formula & system & method & e²qQ/h for ⁶⁹Ga [MHz] & site spin magnetisation (Voronoi-cell integration) [electrons] \\
\hline
gallium mononitride & complex of a Ga monovacancy and a Ge-for-Ga substitution (V$_{Ga}$–Ge$_{Ga}$), charge 0, spin 1, about C1 symmetry, nucleus: Ga with 4 N at 1.93 to 1.96 Å, 3.33 Å from the atom with the most spin & r2SCAN on HSE06 geometries & 11.0 & -0.006 \\